DFT results

cubic Cu₃N, +2.25% (001) biaxial strain | PBEsol+D3(BJ) | strain energy per atom: 13.88 meV per atom | average in-plane normal stress (+ tensile, − compressive): 7.289 GPa
ordered Sc₀.₅Ga₀.₅N (space group No. 25) | PET-OMat-S (machine-learned potential) | formation energy per atom: -0.96 eV atom⁻¹
Sc₆IrRu₃Tl₂ (space group No. 107) | PET-OMat-S (machine-learned potential) | incompressibility: 95 GPa
BaMgIn3 (space group I4mm) | r²SCAN | lattice parameter a: 4.863 Å | lattice constant c: 12.54 Å | ρ: 5.666 g/cm^3 | average nearest-neighbor distance: 3.058 Å